DFT results

Compound & Space group & Theory & Remark & Result \\
\hline
BaCaSi2O6 & P4/mmm & r2SCAN meta-GGA & - & net spin moment 0.00 μB per atom \\
ZrSeS2 & P2_1/m & r2SCAN+rVV10 & without LO-TO splitting & maximum zone-center phonon frequency (no LO-TO splitting) 416 cm⁻¹ \\
Ba2CdH6 & Fm-3m & DFT-LDA & - & formation energy from the elements -0.45 eV per atom \\
Rb3TlF6 & R-3 & HSE06 hybrid DFT & - & calculated minimum direct band gap 5.92 eV \\